According to HSEsol+SOC, Li2BaCaSb2 [P-3m1] has a calculated lowest direct bandgap of 1.113 eV.